Relaxed structures from a DFT study of one HF molecule in amorphous As2Se3

They can include metastable forms, forms that only their symmetry keeps from distorting, and reference structures, such as a clean host or a free molecule. Many lattices were held, and may come from another functional. Learned potentials proposed many of the starting structures, and made any amorphous part.

A cell of the film with one added HF (42 As, 1 F, 1 H and 63 Se atoms), relaxed in r2SCAN+rVV10:
107
Lattice="14.5359 -0.3876 0.4641 -0.3827 14.5631 0.4318 0.491 0.4593 14.5734" pbc="T T T"
Se 0.663 2.054 0.424
As 1.674 10.649 0.428
Se 4.602 5.958 0.48
As 1.362 14.446 0.834
As 7.199 1.095 1.234
Se 1.714 8.361 1.163
Se 8.74 12.88 1.553
As 6.481 12.001 1.737
Se 11.169 6.893 1.837
Se 5.878 2.905 2.14
As 5.836 8.669 2.195
As 12.823 5.172 2.26
Se 3.039 11.41 2.31
As 1.833 2.746 2.401
As 9.173 3.75 2.399
Se 1.606 5.192 2.386
As 12.692 8.714 2.368
Se 7.658 7.127 2.578
Se 10.876 10.306 2.576
As 3.991 5.546 2.771
As 12.67 11.994 2.761
Se 5.507 13.949 2.779
Se 8.823 1.428 2.993
Se 11.472 3.412 3.186
Se 4.128 7.796 3.684
Se 6.514 10.499 3.655
Se 11.729 13.931 3.763
Se 0.101 2.307 4.01
As 1.339 11.032 3.992
Se 13.359 8.4 4.664
Se 1.018 13.337 4.694
As 7.016 6.448 4.81
Se 8.831 4.944 5.283
As 11.379 7.19 5.385
As 1.241 3.857 5.481
Se 9.389 11.423 5.594
Se 8.051 8.401 5.816
Se 2.716 10.189 5.812
Se 12.499 5.095 5.894
Se 6.818 13.948 5.916
Se 10.317 0.191 6.077
Se 3.062 2.353 6.102
As 4.864 12.492 6.068
As 12.206 13.907 6.146
Se 1.179 6.997 6.381
As 11.604 11.501 6.519
Se 10.399 2.312 7.04
Se 4.548 5.888 6.96
As 1.223 13.405 7.073
As 8.039 12.443 7.327
Se 6.073 10.982 7.531
Se 8.384 5.219 7.574
Se 11.182 7.997 7.655
As 1.64 11.083 7.748
Se 3.524 13.721 7.71
Se 14.458 3.213 7.913
As 13.742 5.53 7.894
As 8.795 7.62 7.949
Se 14.055 9.542 7.948
Se 5.578 2.113 8.138
As 2.576 6.497 8.239
As 3.304 2.971 8.429
As 5.739 7.195 8.618
Se 3.719 8.602 8.826
Se 11.244 11.985 8.842
Se 1.747 1.26 9.343
As 10.444 2.04 9.473
Se 11.36 4.297 9.544
Se 7.579 14.41 9.527
As 12.798 10.311 9.824
As 8.325 10.687 9.956
Se 5.421 5.342 10.128
As 6.612 1.527 10.236
Se 8.445 3.117 10.318
Se 0.348 4.918 10.666
As 1.837 9.511 10.99
Se 14.276 11.875 10.971
As 0.96 2.632 11.247
Se 6.526 9.477 11.154
As 7.478 12.744 11.239
Se 9.97 9.828 11.531
Se 3.263 11.476 11.459
Se 8.686 6.442 11.59
As 12.504 4.499 11.691
Se 3.208 3.247 11.823
As 3.715 0.835 11.916
Se 12.288 12.886 11.854
Se 2.931 7.733 12.139
As 6.402 5.996 12.216
Se 9.321 13.727 12.44
Se 12.188 2.262 12.467
As 8.216 8.576 12.645
Se 6.57 3.735 13.021
Se 1.215 14.461 13.114
Se 14.688 9.273 13.256
Se 4.144 10.957 13.548
H 5.475 12.868 13.717
F 6.221 13.468 13.71
As 1.177 7.751 13.834
As 12.027 11.714 13.978
As 9.504 12.014 14.119
Se 4.505 0.763 14.235
Se 9.989 4.096 14.591
Se 13.641 4.606 14.668
As 4.936 3.958 14.809
As 12.022 2.818 14.851
Se 12.84 13.607 15.234

A cell of the film with one added HF (42 As, 1 F, 1 H and 63 Se atoms), relaxed in r2SCAN+rVV10:
107
Lattice="14.635 -0.0197 0.0833 -0.0248 14.6683 -0.4297 0.09 -0.4382 14.8518" pbc="T T T"
F 4.468 8.811 -0.174
Se 7.507 5.953 -0.131
Se 5.577 12.074 -0.092
H 4.186 7.913 0.033
As 10.512 9.585 0.066
Se 2.411 13.666 0.443
Se 11.903 11.48 0.535
Se 4.047 5.782 0.552
As 3.347 11.44 0.57
Se 13.722 9.997 0.759
Se 7.591 0.477 1.072
As 6.933 10.618 1.295
As 9.223 13.456 1.288
As 10.405 1.908 1.749
Se 12.734 6.534 1.806
As 10.334 6.643 1.951
Se 12.475 3.128 2.097
Se 0.999 7.945 2.247
Se 6.134 3.394 2.269
Se 0.364 1.124 2.415
Se 10.135 9.025 2.396
As 1.962 14.164 2.746
As 13.355 8.685 2.766
Se 8.057 12.086 2.884
Se 0.568 12.182 2.918
Se 6.858 7.242 3.237
Se 10.559 0.061 3.332
As 7.122 1.413 3.268
Se 5.255 -0.096 3.52
Se 2.852 3.163 3.485
As 2.196 9.303 3.876
As 4.909 4.21 4.195
Se 10.221 5.762 4.19
Se 14.389 4.81 4.397
As 12.623 3.174 4.486
As 13.838 0.99 4.598
As 7.814 5.564 4.676
Se 12.412 11.985 4.798
Se 3.094 7.323 4.938
As 7.611 8.856 4.903
As 0.128 12.104 5.271
As 4.112 0.831 5.425
As 1.601 3.834 5.483
Se 0.626 9.737 5.652
Se 5.679 10.029 5.673
Se 5.694 2.647 5.883
Se 11.082 8.743 6.046
Se 0.696 1.735 6.241
Se 9.316 11.855 6.264
Se 4.928 13.662 6.379
As 9.645 2.679 6.544
Se 8.386 0.573 6.559
Se 7.802 7.101 6.574
As 3.985 8.642 6.756
As 11.49 10.992 6.793
As 11.932 0.073 7.03
As 12.427 5.542 7.453
As 9.724 13.882 7.562
As 12.672 7.966 7.683
Se 5.195 6.909 7.943
Se 8.374 4.093 8.057
Se 0.099 5.324 8.125
Se 11.314 2.144 8.174
Se 3.473 13.496 8.222
Se 13.403 13.912 8.293
As 3.627 4.249 8.379
As 6.781 2.397 8.762
Se 5.613 10.879 8.923
Se 3.147 6.456 9.227
As 7.582 9.499 9.194
Se 11.4 6.714 9.284
As 7.216 13.85 9.387
Se 2.145 2.649 9.513
As 14.513 3.398 9.653
As 9.233 11.27 9.884
Se 5.454 4.054 9.952
As 4.919 0.184 10.064
Se 1.871 9.649 10.126
As 11.85 13.822 10.164
Se 8.015 1.363 10.55
As 12.548 10.316 10.559
As 0.458 7.805 10.926
Se 7.704 6.429 11.075
Se 4.981 11.259 11.165
Se 6.804 8.614 11.277
Se 10.336 9.788 11.394
Se 8.057 12.772 11.37
Se 13.131 12.408 11.605
Se 12.602 1.176 11.663
As 3.532 9.389 11.835
Se 14.417 4.294 11.936
Se 10.26 4.633 11.982
As 2.047 4.983 12.243
Se 4.15 -0.242 12.284
Se 13.468 8.992 12.32
As 3.879 2.139 12.581
As 10.61 1.404 13.018
As 9.071 6.469 13.026
Se 1.549 7.237 12.998
Se 2.29 10.862 13.3
As 5.635 4.956 13.462
Se 6.03 2.609 13.58
Se 11.207 3.579 13.869
Se 8.505 10.184 14.262
Se 2.475 2.013 14.54
As 2.011 4.344 14.699
Se 11.537 0.17 14.852

A cell of the film with one added HF (42 As, 1 F, 1 H and 63 Se atoms), relaxed in r2SCAN+rVV10:
107
Lattice="14.635 -0.0197 0.0833 -0.0248 14.6683 -0.4297 0.09 -0.4382 14.8518" pbc="T T T"
Se 5.567 11.769 -0.237
As 1.95 4.82 -0.114
As 10.559 9.516 0.037
Se 4.011 5.933 0.531
Se 11.919 11.42 0.537
Se 2.533 13.697 0.494
As 3.319 11.42 0.568
Se 13.731 9.926 0.774
Se 7.479 0.431 1.064
As 6.974 10.461 1.264
As 9.118 13.403 1.254
As 10.354 1.832 1.737
Se 12.691 6.454 1.695
As 10.303 6.56 1.959
Se 12.43 3.033 2.084
Se 0.97 7.826 2.216
Se 6.095 3.429 2.25
Se 0.428 1.119 2.433
Se 10.142 8.956 2.359
As 13.329 8.558 2.739
Se 7.963 12.017 2.85
Se 0.486 12.193 2.845
As 1.964 14.112 2.79
As 7.111 1.453 3.241
Se 10.475 -0.031 3.302
Se 6.912 7.189 3.281
Se 2.865 3.161 3.528
Se 5.252 -0.05 3.582
As 2.137 9.265 3.802
As 4.91 4.26 4.196
Se 10.281 5.764 4.233
Se 14.346 4.768 4.354
As 12.604 3.106 4.474
As 13.868 0.957 4.591
As 7.879 5.528 4.73
Se 12.38 11.991 4.786
Se 3.123 7.329 4.875
As 7.682 8.817 4.929
F 3.138 11.959 4.913
As 0.115 12.049 5.207
H 3.794 12.476 5.395
As 4.138 0.933 5.468
As 1.559 3.852 5.492
Se 0.531 9.658 5.549
Se 5.751 10.012 5.644
Se 5.742 2.711 5.891
Se 11.061 8.762 6.074
Se 0.684 1.743 6.256
Se 9.297 11.884 6.274
Se 5.032 13.816 6.516
Se 8.426 0.62 6.554
As 9.684 2.721 6.587
Se 7.835 7.071 6.614
As 3.989 8.673 6.679
As 11.477 11.017 6.795
As 11.951 0.081 7.032
As 12.39 5.548 7.479
As 9.737 13.909 7.566
As 12.651 7.974 7.705
Se 5.155 6.937 7.913
Se 8.409 4.121 8.115
Se 0.064 5.321 8.134
Se 11.348 2.144 8.204
Se 3.513 13.573 8.307
Se 13.426 13.912 8.287
As 3.602 4.245 8.374
As 6.797 2.436 8.791
Se 5.622 10.923 8.883
Se 3.114 6.465 9.186
As 7.595 9.55 9.152
Se 11.381 6.725 9.313
As 7.252 13.9 9.437
Se 2.13 2.672 9.553
As 14.494 3.41 9.691
Se 5.44 4.094 9.941
As 9.253 11.303 9.875
Se 1.901 9.634 10.12
As 4.972 0.241 10.163
As 11.872 13.829 10.156
As 12.57 10.326 10.549
Se 8.027 1.421 10.598
As 0.467 7.804 10.941
Se 7.69 6.461 11.006
Se 4.98 11.299 11.121
Se 6.806 8.647 11.222
Se 10.35 9.795 11.363
Se 8.091 12.784 11.395
Se 13.142 12.414 11.606
Se 12.607 1.176 11.678
As 3.545 9.431 11.841
Se 14.402 4.323 11.968
Se 10.152 4.554 11.952
As 2.041 4.99 12.271
Se 13.487 9.015 12.323
Se 4.24 -0.195 12.384
As 3.928 2.188 12.64
As 9.072 6.487 12.948
As 10.586 1.358 12.997
Se 1.571 7.258 13.008
Se 2.284 10.913 13.287
As 5.571 5.092 13.455
Se 6.075 2.753 13.595
Se 11.112 3.546 13.867
Se 8.55 10.106 14.234
Se 2.536 2.048 14.595
Se 7.527 5.75 14.68
Se 11.48 0.103 14.833

A cell of the film with one added HF (42 As, 1 F, 1 H and 63 Se atoms), relaxed in r2SCAN+rVV10:
107
Lattice="14.635 -0.0197 0.0833 -0.0248 14.6683 -0.4297 0.09 -0.4382 14.8518" pbc="T T T"
Se 5.579 11.808 -0.232
As 1.954 4.809 -0.128
As 10.558 9.54 0.081
Se 4.015 5.916 0.524
Se 2.517 13.705 0.47
As 3.332 11.435 0.558
Se 11.918 11.45 0.558
Se 13.737 9.966 0.798
Se 7.507 0.451 1.061
As 6.971 10.504 1.289
As 9.148 13.431 1.255
As 10.354 1.872 1.742
Se 12.717 6.498 1.777
As 10.323 6.604 1.987
Se 12.431 3.079 2.092
Se 0.993 7.889 2.249
Se 6.118 3.434 2.258
Se 0.379 1.116 2.403
Se 10.15 8.995 2.408
As 13.352 8.622 2.784
As 1.981 14.177 2.763
Se 7.989 12.052 2.858
Se 0.598 12.183 2.89
As 7.113 1.447 3.249
Se 10.492 0.008 3.308
Se 6.892 7.205 3.272
Se 5.256 -0.059 3.546
Se 2.856 3.166 3.494
As 2.196 9.27 3.855
As 4.905 4.234 4.196
Se 10.258 5.761 4.242
Se 14.364 4.774 4.381
As 12.605 3.13 4.482
As 13.84 0.96 4.58
As 7.851 5.55 4.735
Se 12.434 11.989 4.793
Se 3.108 7.309 4.936
As 7.635 8.847 4.915
As 0.155 12.097 5.244
As 4.136 0.869 5.462
As 1.578 3.818 5.482
Se 0.632 9.726 5.628
Se 5.692 10.027 5.648
Se 5.729 2.68 5.883
Se 11.112 8.751 6.079
Se 0.689 1.708 6.229
Se 9.35 11.868 6.263
Se 4.945 13.696 6.411
Se 8.429 0.598 6.573
As 9.692 2.7 6.592
Se 7.825 7.112 6.607
As 3.989 8.656 6.739
As 11.526 11.007 6.8
As 11.968 0.081 7.06
As 12.42 5.529 7.484
As 9.754 13.889 7.577
As 12.698 7.953 7.713
Se 5.188 6.935 7.951
Se 8.413 4.113 8.102
Se 0.088 5.271 8.146
Se 11.347 2.14 8.227
Se 3.432 13.55 8.206
Se 13.473 13.935 8.296
As 3.615 4.267 8.364
As 6.791 2.426 8.764
Se 5.577 10.914 8.878
Se 3.137 6.474 9.216
As 7.557 9.549 9.163
Se 11.413 6.714 9.316
As 7.209 13.868 9.382
Se 2.179 2.655 9.517
As 14.527 3.344 9.683
Se 5.447 4.074 9.939
As 9.218 11.299 9.883
As 4.917 0.219 10.025
Se 1.811 9.639 10.133
As 11.921 13.818 10.166
Se 7.977 1.378 10.58
As 12.525 10.3 10.57
As 0.41 7.78 10.948
F 1.202 -0.163 11.044
Se 7.666 6.474 11.019
Se 4.897 11.306 11.102
Se 6.781 8.657 11.242
Se 10.296 9.787 11.38
Se 8.019 12.777 11.373
H 2.006 -0.228 11.548
Se 13.141 12.37 11.621
Se 12.658 1.145 11.721
As 3.491 9.422 11.817
Se 10.134 4.559 11.933
Se 14.423 4.254 11.963
Se 4.209 -0.168 12.296
As 2.041 4.984 12.259
Se 13.425 8.971 12.34
As 3.934 2.226 12.61
As 9.069 6.488 12.948
As 10.604 1.359 12.977
Se 1.53 7.239 13.007
Se 2.27 10.916 13.288
As 5.582 5.081 13.456
Se 6.082 2.735 13.584
Se 11.112 3.554 13.84
Se 8.547 10.112 14.258
Se 2.54 2.037 14.562
Se 7.537 5.729 14.684
Se 11.486 0.14 14.846

A cell of the film with one added HF (42 As, 1 F, 1 H and 63 Se atoms), relaxed in r2SCAN+rVV10:
107
Lattice="14.635 -0.0197 0.0833 -0.0248 14.6683 -0.4297 0.09 -0.4382 14.8518" pbc="T T T"
Se 5.562 11.754 -0.248
As 1.949 4.794 -0.125
As 10.565 9.538 0.073
Se 4 5.93 0.503
As 3.313 11.319 0.518
Se 2.519 13.597 0.516
Se 11.935 11.437 0.567
Se 13.741 9.937 0.82
Se 7.539 0.512 1.056
As 6.967 10.501 1.286
As 9.137 13.444 1.25
Se 12.679 6.462 1.739
As 10.417 1.851 1.766
As 10.285 6.603 1.955
Se 12.533 2.984 2.094
Se 6.13 3.531 2.263
Se 0.956 7.822 2.272
Se 10.166 8.993 2.406
Se 0.512 1.052 2.49
As 13.31 8.569 2.78
Se 7.971 12.073 2.845
As 2.06 14.042 2.826
Se 0.575 12.127 2.939
As 7.148 1.538 3.235
Se 6.897 7.205 3.232
Se 10.513 -0.031 3.311
F 4.448 11.574 3.255
Se 5.315 0.014 3.51
Se 2.873 3.217 3.515
As 2.122 9.244 3.862
H 4.818 11.11 4.005
As 4.916 4.288 4.221
Se 10.231 5.699 4.185
Se 14.356 4.771 4.407
As 12.655 3.068 4.482
As 13.952 0.936 4.654
As 7.828 5.53 4.7
Se 12.413 11.975 4.807
Se 3.114 7.299 4.923
As 7.66 8.826 4.875
As 0.126 12.035 5.289
As 4.158 0.891 5.427
As 1.602 3.875 5.505
Se 0.571 9.652 5.657
Se 5.737 10.008 5.721
Se 5.729 2.713 5.891
Se 11.057 8.754 6.089
Se 9.309 11.89 6.238
Se 0.752 1.765 6.304
Se 4.983 13.723 6.385
Se 8.404 0.625 6.536
As 9.669 2.726 6.551
Se 7.824 7.1 6.572
As 3.959 8.633 6.735
As 11.469 11.01 6.804
As 11.946 0.091 7.025
As 12.417 5.55 7.473
As 9.724 13.916 7.54
As 12.646 7.975 7.728
Se 5.169 6.918 7.942
Se 8.408 4.129 8.087
Se 11.333 2.16 8.173
Se 0.084 5.333 8.156
Se 3.492 13.538 8.196
Se 13.393 13.926 8.308
As 3.604 4.227 8.399
As 6.801 2.429 8.759
Se 5.611 10.922 8.87
Se 3.135 6.451 9.222
As 7.581 9.544 9.158
Se 11.376 6.701 9.311
As 7.226 13.879 9.377
Se 2.13 2.673 9.596
As 14.491 3.414 9.698
Se 5.457 4.074 9.945
As 9.233 11.304 9.867
As 4.939 0.225 10.047
Se 1.815 9.609 10.072
As 11.815 13.835 10.159
Se 8.013 1.389 10.561
As 12.557 10.349 10.576
Se 7.682 6.479 11.013
As 0.401 7.795 10.966
Se 4.906 11.305 11.083
Se 6.793 8.661 11.234
Se 10.332 9.808 11.367
Se 8.036 12.778 11.362
Se 13.097 12.448 11.628
Se 12.516 1.208 11.655
As 3.493 9.422 11.768
Se 14.38 4.319 11.974
Se 10.148 4.573 11.968
Se 4.231 -0.176 12.289
As 2.018 4.992 12.271
Se 13.463 9.045 12.36
As 3.956 2.202 12.602
As 10.532 1.382 13.032
As 9.063 6.507 12.956
Se 1.545 7.258 13.014
Se 2.281 10.922 13.232
As 5.575 5.074 13.443
Se 6.092 2.738 13.598
Se 11.107 3.566 13.882
Se 8.554 10.106 14.261
Se 2.548 2.027 14.549
Se 7.515 5.757 14.678
Se 11.5 0.129 14.831

A cell of the film with one added HF (42 As, 1 F, 1 H and 63 Se atoms), relaxed in r2SCAN+rVV10:
107
Lattice="14.635 -0.0197 0.0833 -0.0248 14.6683 -0.4297 0.09 -0.4382 14.8518" pbc="T T T"
Se 5.539 11.871 -0.127
As 10.498 9.584 0.045
Se 4.086 5.851 0.475
Se 11.757 11.565 0.514
Se 2.458 13.728 0.479
As 3.29 11.472 0.647
Se 13.64 10.184 0.711
Se 7.451 0.39 1.057
As 9.137 13.431 1.236
As 6.931 10.523 1.348
As 10.294 1.907 1.659
Se 12.908 6.672 1.863
As 10.505 6.617 1.969
Se 12.325 3.176 2.098
Se 6.018 3.297 2.197
Se 1.103 8.454 2.188
Se 0.225 1.104 2.347
Se 10.177 8.999 2.378
H 1.652 6.514 2.692
As 13.355 8.895 2.758
As 1.902 14.266 2.754
F 2.127 5.7 2.91
Se 8.049 12.036 2.879
Se 0.578 12.23 2.959
As 7.056 1.374 3.247
Se 5.245 14.465 3.225
Se 10.455 0.075 3.261
Se 6.853 7.228 3.306
Se 2.815 2.821 3.441
As 4.753 4.1 4.094
As 2.274 9.546 4.051
Se 10.319 5.859 4.251
Se 14.315 4.636 4.414
As 13.689 0.876 4.514
As 12.496 3.074 4.489
As 7.898 5.555 4.683
Se 12.382 12.021 4.813
As 7.671 8.823 4.958
Se 3.114 7.509 5.062
As 0.089 12.241 5.303
As 1.553 3.599 5.391
As 4.133 0.793 5.522
Se 0.638 9.9 5.767
Se 5.804 10.075 5.768
Se 5.684 2.679 5.852
Se 11.122 8.757 6.066
Se 0.592 1.55 6.166
Se 9.315 11.845 6.317
Se 8.427 0.578 6.547
Se 4.981 13.643 6.478
As 9.68 2.688 6.56
Se 7.854 7.042 6.606
As 11.507 11.008 6.818
As 4.035 8.791 6.871
As 11.951 0.072 7.051
As 12.501 5.537 7.429
As 9.736 13.895 7.584
As 12.74 7.964 7.674
Se 5.182 6.971 7.998
Se 8.401 4.089 8.074
Se 0.169 5.288 8.085
Se 11.345 2.147 8.195
Se 3.494 13.465 8.297
Se 13.435 13.892 8.294
As 3.641 4.287 8.359
As 6.791 2.392 8.732
Se 5.649 10.924 8.984
As 7.617 9.531 9.189
Se 3.197 6.471 9.315
Se 11.497 6.698 9.283
As 7.242 13.843 9.39
Se 2.193 2.628 9.453
As 14.56 3.368 9.614
Se 5.47 4.055 9.916
As 9.284 11.281 9.903
As 4.953 0.173 10.103
Se 1.977 9.662 10.193
As 11.894 13.791 10.172
Se 8.027 1.372 10.526
As 12.567 10.281 10.555
As 0.529 7.798 10.915
Se 7.766 6.432 10.995
Se 6.857 8.606 11.259
Se 5.084 11.25 11.252
Se 10.359 9.775 11.412
Se 8.113 12.794 11.381
Se 13.186 12.366 11.596
Se 12.659 1.143 11.66
Se 14.466 4.247 11.904
Se 10.271 4.595 11.924
As 3.586 9.41 11.94
As 2.091 4.949 12.22
Se 4.262 -0.243 12.345
Se 13.504 8.944 12.298
As 3.954 2.138 12.582
As 9.124 6.47 12.949
As 10.634 1.401 12.954
Se 1.586 7.2 12.99
As 5.651 5.028 13.412
Se 2.269 10.863 13.363
Se 6.108 2.675 13.536
Se 11.223 3.569 13.823
Se 8.438 10.063 14.266
Se 2.55 2.004 14.532
As 2.091 4.339 14.681
Se 7.609 5.639 14.664
Se 11.47 0.143 14.815

A cell of the film with one added HF (42 As, 1 F, 1 H and 63 Se atoms), relaxed in r2SCAN+rVV10:
107
Lattice="14.635 -0.0197 0.0833 -0.0248 14.6683 -0.4297 0.09 -0.4382 14.8518" pbc="T T T"
Se 5.519 11.798 -0.13
As 10.502 9.526 0.04
Se 3.94 5.851 0.476
Se 11.856 11.441 0.513
Se 2.389 13.546 0.486
As 3.272 11.301 0.596
Se 13.694 9.988 0.778
Se 7.51 0.441 1.059
As 6.965 10.472 1.317
As 9.136 13.41 1.28
As 10.367 1.842 1.749
Se 12.706 6.511 1.76
As 10.309 6.581 1.977
Se 12.452 3.042 2.095
Se 6.114 3.441 2.293
Se 0.962 7.985 2.272
F 4.426 8.66 2.279
Se 10.104 8.976 2.373
Se 0.403 1.063 2.451
As 13.295 8.648 2.763
As 1.946 14.058 2.786
Se 7.983 12.04 2.884
H 4.387 8.07 3.026
Se 0.46 12.142 2.968
As 7.075 1.416 3.248
Se 10.486 -0.007 3.329
Se 6.952 7.089 3.266
Se 5.193 -0.068 3.49
Se 2.839 3.166 3.514
As 2.062 9.378 3.943
As 4.889 4.209 4.238
Se 10.294 5.738 4.237
Se 14.342 4.759 4.389
As 12.602 3.093 4.484
As 13.855 0.933 4.622
As 7.904 5.453 4.753
Se 12.318 11.969 4.841
Se 3.067 7.362 4.897
As 7.659 8.752 4.916
As 0.026 12.073 5.326
As 4.094 0.813 5.443
As 1.562 3.826 5.499
Se 5.728 9.96 5.641
Se 0.483 9.692 5.723
Se 5.689 2.616 5.896
Se 11.014 8.723 6.084
Se 0.68 1.721 6.272
Se 9.236 11.837 6.31
Se 4.921 13.632 6.378
Se 8.373 0.567 6.565
As 9.635 2.669 6.588
Se 7.815 7.025 6.617
As 4.01 8.634 6.738
As 11.409 10.969 6.837
As 11.908 0.037 7.039
As 12.361 5.5 7.459
As 9.693 13.875 7.582
As 12.598 7.923 7.721
Se 5.154 6.855 7.918
Se 8.367 4.066 8.122
Se 11.3 2.102 8.209
Se 14.666 5.261 8.218
Se 3.451 13.466 8.207
Se 13.378 13.865 8.301
As 3.565 4.174 8.373
As 6.751 2.371 8.784
Se 5.598 10.857 8.895
Se 3.084 6.406 9.163
As 7.578 9.49 9.162
Se 11.324 6.647 9.299
As 7.197 13.824 9.389
Se 2.083 2.619 9.558
As 14.443 3.358 9.674
Se 5.399 4.026 9.945
As 9.221 11.251 9.892
As 4.903 0.153 10.052
Se 1.85 9.566 10.13
As 11.826 13.77 10.174
Se 7.961 1.335 10.588
As 12.53 10.268 10.572
Se 7.664 6.398 11.009
As 0.416 7.736 10.953
Se 4.933 11.221 11.129
Se 6.79 8.585 11.231
Se 10.31 9.75 11.395
Se 8.015 12.732 11.376
Se 13.114 12.36 11.615
Se 12.565 1.124 11.677
As 3.519 9.333 11.825
Se 14.339 4.263 11.949
Se 10.123 4.516 11.966
Se 4.185 -0.262 12.288
As 1.983 4.911 12.253
Se 13.445 8.951 12.341
As 3.905 2.115 12.595
As 10.556 1.317 13.014
As 9.022 6.431 12.966
Se 1.536 7.179 13.008
Se 2.264 10.796 13.294
As 5.535 4.987 13.439
Se 6.034 2.647 13.607
Se 11.091 3.505 13.871
Se 8.498 10.129 14.255
Se 2.483 1.938 14.53
As 1.988 4.271 14.704
Se 7.469 5.68 14.681
Se 11.483 0.092 14.855

A cell of the film (42 As and 63 Se atoms), relaxed in r2SCAN+rVV10:
105
Lattice="14.635 -0.0197 0.0833 -0.0248 14.6683 -0.4297 0.09 -0.4382 14.8518" pbc="T T T"
Se 5.581 11.855 -0.193
As 10.548 9.543 0.084
Se 4.019 5.904 0.513
Se 11.916 11.451 0.54
Se 2.485 13.677 0.475
As 3.334 11.421 0.568
Se 13.734 9.968 0.798
Se 7.534 0.459 1.062
As 6.972 10.527 1.3
As 9.168 13.437 1.261
As 10.384 1.873 1.743
Se 12.716 6.507 1.815
As 10.317 6.625 1.98
Se 12.462 3.082 2.085
Se 6.119 3.425 2.254
Se 0.986 7.907 2.271
Se 0.382 1.105 2.413
Se 10.151 9.014 2.419
As 13.342 8.645 2.798
As 1.977 14.158 2.772
Se 8.012 12.063 2.868
Se 0.584 12.174 2.912
Se 10.521 0.011 3.31
As 7.114 1.442 3.251
Se 6.876 7.214 3.252
Se 5.258 -0.072 3.535
Se 2.852 3.163 3.483
As 2.185 9.28 3.884
As 4.901 4.228 4.19
Se 10.226 5.734 4.215
Se 14.374 4.786 4.391
As 12.616 3.141 4.475
As 13.846 0.967 4.593
As 7.819 5.545 4.71
Se 12.409 11.973 4.781
As 7.614 8.846 4.907
Se 3.088 7.31 4.956
As 0.123 12.096 5.261
As 4.121 0.855 5.443
As 1.592 3.821 5.479
Se 0.618 9.73 5.659
Se 5.674 10.021 5.656
Se 5.706 2.67 5.881
Se 11.072 8.738 6.063
Se 0.694 1.719 6.24
Se 9.314 11.855 6.256
Se 4.938 13.684 6.393
Se 8.399 0.585 6.545
As 9.665 2.686 6.542
Se 7.805 7.103 6.588
As 3.985 8.644 6.76
As 11.49 10.992 6.783
As 11.943 0.069 7.028
As 12.434 5.544 7.464
As 9.727 13.885 7.551
As 12.674 7.968 7.694
Se 5.192 6.912 7.952
Se 8.402 4.103 8.061
Se 0.105 5.324 8.132
Se 11.331 2.14 8.171
Se 3.475 13.515 8.227
Se 13.407 13.905 8.297
As 3.616 4.248 8.385
As 6.794 2.411 8.752
Se 5.612 10.905 8.887
Se 3.149 6.456 9.241
As 7.59 9.535 9.157
Se 11.412 6.713 9.3
As 7.226 13.866 9.376
Se 2.141 2.658 9.542
As 14.508 3.409 9.675
Se 5.459 4.059 9.94
As 9.248 11.29 9.872
As 4.936 0.207 10.055
Se 1.866 9.64 10.131
As 11.847 13.826 10.164
Se 8.015 1.378 10.552
As 12.553 10.321 10.572
Se 7.692 6.456 11.011
As 0.443 7.8 10.954
Se 4.961 11.291 11.122
Se 6.81 8.642 11.234
Se 10.332 9.792 11.382
Se 8.059 12.778 11.359
Se 13.12 12.416 11.619
Se 12.593 1.181 11.665
As 3.535 9.418 11.826
Se 10.173 4.57 11.945
Se 14.405 4.311 11.955
Se 4.221 -0.191 12.295
As 2.04 4.987 12.264
Se 13.471 9.011 12.346
As 3.94 2.189 12.589
As 10.589 1.385 13.006
As 9.075 6.486 12.951
Se 1.562 7.249 13.01
Se 2.29 10.898 13.29
As 5.587 5.058 13.446
Se 6.08 2.716 13.584
Se 11.145 3.571 13.857
Se 8.539 10.12 14.263
Se 2.527 2.025 14.534
As 2.045 4.358 14.721
Se 7.541 5.714 14.678
Se 11.505 0.139 14.84
